When the (10-1) surface of Na3YBr6 [P21/c] (ending in Br over Br, Br and Na) is calculated with r2SCAN+rVV10, the surface energy is 0.4 J/m2.